Calculated properties

hydroxylated anatase TiO2(001) at a terminal OH coverage of 4.7 nm⁻², surface Ti atom (bonded to 5 O, and to I of the adsorbate; 1.6 Å below the adsorbate-free surface's top heavy atom; one of 3 alike) beside intact adsorbed HfI4, 0.78 nm⁻² coverage by PBEsol ΔSCF on r2SCAN+rVV10 geometries (remark: its lab check passed, but had no case like this; the real surface's full reconstruction is left out; less sure, as electrons probably drifted into a level that the hole pulls down; less sure for a transition metal in a compound) => Ti 2p3/2 binding energy shift relative to the substrate peak -0.38 eV